Zr4CN3 in Cmmm; DFT (r2SCAN); density of states N(E) averaged over approximately E_F ± 0.2 eV: 0.291 states/eV per atom
Mg₂AlSi in #38; r²SCAN+D3(BJ); density of states N(E) averaged over approximately E_F ± 0.2 eV: 0.215 states/eV per atom; Fermi-surface average of v_F: 8.625 10⁵ m/s; direction-averaged Drude plasma frequency: 4.879 eV; ρ × λ (directional average): 20.14 10⁻¹⁶ Ω m²